Computed values

Task: estimate the r2SCAN molecular dynamics result for the Al PKA in AlF₃ (aluminum fluoride) (α-AlF3 structure, bonded to 6 F, 176-atom cell at 0 K, kicked about 3° off [10-10], 40° from pointing at a bonded neighbour, on a line that passes 1.1 Å from the F atom 1.4 Å ahead) (remark: not checked against measurements; a lower window of damage may have been missed; from the kinematics of one head-on collision with a free atom).
Answer: kinematic threshold energy Eth of incident Xe ions for any lasting lattice damage 137 eV and minimum electron kinetic energy to reach the recoil threshold for any residual lattice damage 600 keV